DFT results

ligand redistribution MoF$_6$(g) + AlI$_3$(g) → MoF$_5$I(g) + AlFI$_2$(g) by ωB97M-V//ωB97X-D3(BJ) (ωB97X-V for some structures) (remark: not checked against measurements) => enthalpy of the singlet transition state for step 2 of 2 relative to the separated reactants at 298 K -0.6 kJ mol⁻¹